Computed values

HSE12s run on Fe5Pt4Ni (P4/mmm), +1.5% uniaxial strain along [001], other dimensions held finished: calculated band gap = 0.00 eV